First-principles data

LiAuI4O12 in P-1 by r2SCAN meta-GGA -> calculated Eg^dir 2.06 eV